Simulation summary

r2SCAN run on Hf₀.₇Al₀.₃O₁.₁₃N₀.₄₈/single-layer MoTe₂ interface (remark: a learned potential made the glass; this method failed its lab check) finished: insulator density = 8.001 g/cm³, insulator's optical permittivity = 4.617
r2SCAN run on Be₀.₅Lu₀.₅O₀.₇₆N₀.₃₃/Si interface (remark: a learned potential made the glass; this method failed its lab check) finished: insulator density = 7.505 g/cm³, insulator's optical permittivity = 4.058